First-principles data

According to DFT-LDA, U₂RuGa₈ in P4/mmm (remark: not the ground state; doubtful) has a net magnetization of 0.15 Bohr magnetons per atom.